Simulation summary

r2SCAN+rVV10 run on rhombohedral Mg3H4O (R-3m), (0001) face finished: surface energy = 0.11 J/m2
DFT (r2SCAN) run on tetragonal CdSb2O4 (P42/mbc), (110) face finished: ionization energy = 6.26 eV
DFT (r2SCAN) run on V3Si2N6 (R3m) finished: bulk modulus = 119 GPa
hybrid DFT (HSE06) run on Ba6Cu3Sn3SbSe16 (R3c) finished: energy of formation = -1.20 eV/atom
r2SCAN with the gap of HSE06, with independent particles run on tetragonal CuAlGe2As4 (I-4) finished: film's extinction coefficient k at 365 nm = 1.73, film's refractive index n at 365 nm = 3.51
r2SCAN+rVV10 run on Tl2CaS2 (R-3m) finished: density = 6.22 g/cm³, energy above competing phases = 14 meV/atom, cohesive energy = 3.85 eV/atom
DFT (r2SCAN) run on BaMgBiH (P4/nmm), (101) surface finished: surface energy = 0.54 J/m2
DFT (r2SCAN) run on trigonal BaLa4Ti4O15 (P3c1) (remark: without LO-TO splitting) finished: top optical phonon = 790 cm-1
DFT (r2SCAN) run on Mg3WN4 (Pmn21) finished: largest coupling of a longitudinal thickness vibration = 11.0 %, largest longitudinal piezoelectric strain coefficient = 14.3 pC/N, largest longitudinal piezoelectric stress coefficient = 1.33 C/m², largest transverse coefficient e31,f of a clamped film = 1.26 C/m², largest longitudinal piezoelectric voltage coefficient = 127.8 mV m/N, largest harvesting figure e31,f²/ε = 16.1 GPa
Boltzmann equation in r2SCAN run on Ba4GeAs4 (P-43n), temperature: 300 finished: mean lattice thermal conductivity at 300 K by the Boltzmann equation in r2SCAN = 1.26 W/(m K), lattice thermal conductivity in its worst direction at 300 K by the Boltzmann equation in r2SCAN = 1.26 W/(m K), ratio of the best direction's lattice thermal conductivity to the worst's at 300 K by the Boltzmann equation in r2SCAN = 1.00, mean width of the phonons, as a share of their frequency, in r2SCAN at 300 K = 2.2 %
r2SCAN+DMFT at 600 K with a fixed double counting run on tetragonal CrMnSi4 (P4/mmm) (remark: with mostly assumed scattering) finished: paramagnet's power factor at 600 K by DMFT = 2.5 μW/(cm K²), paramagnet's electronic thermal conductivity at 600 K by DMFT = 5.9 W/(m K)
G0W0 with spin-orbit coupling run on rhombohedral ZnBeS2 (R3m) finished: calculated band gap = 4.43 eV
DFT (r2SCAN) run on orthorhombic SrPb2Sn2 (Cmcm) finished: net moment = 0.00 μB/atom
DFT (r2SCAN) run on hexagonal NaPd3Hg4Tl (P6/mmm) finished: bulk modulus = 67 GPa
hybrid DFT (HSE06) run on tetragonal CsAl3GeSb2 (P42/mmc) finished: calculated least direct gap = 0.54 eV, density = 4.17 g/cm³
r2SCAN+U run on orthorhombic CsNiO2 (Cmce) finished: shear modulus = 8 GPa, Young's modulus = 22 GPa
DFT (r2SCAN) run on SnGe (F-43m), (100) surface finished: surface energy = 0.84 J/m2
DFT (r2SCAN) run on Ti4MoAl (Cmmm) finished: density = 5.34 g/cm³, cohesive energy = 4.86 eV/atom, states at Fermi level = 0.812 per eV per atom
r2SCAN+rVV10 run on monoclinic GeVO4F (P21/m) finished: energy of formation = -2.27 eV/atom
hybrid DFT (HSE06) run on trigonal ordered Ga0.5Al0.5GeSi2Te (P3m1) finished: calculated band gap = 1.27 eV
DFT (r2SCAN) run on cubic Li16Cu5Al11 (F-43m) finished: energy of formation = -0.17 eV/atom
DFT (PBEsol) run on D022 TaNi3 (I4/mmm) finished: net moment = 0.00 μB/atom
DFT (r2SCAN) run on monoclinic TiNbVO6 (Pc) (remark: the magnetic order is undecided) finished: net moment = 0.22 μB/atom
DFT (r2SCAN) run on rhombohedral CaGe(BO3)2 (R-3), (01-12) face finished: surface energy = 1.06 J/m2